DFT results

r2SCAN gives Co diffusion along the Ir(111)/Ti-terminated TiN(111) coincidence interface (16:13 heterointerface supercell, azimuthal angle 13.9°, misfit strain of 0.8% and 0.8% accommodated in TiN) (remark: this method missed its lab check; an idealized interface) a migration energy of the Co–vacancy pair on Ir sites along [-101] of 2.55 eV and a migration energy of the Co–vacancy pair on Ir sites along [1-21] of 2.55 eV.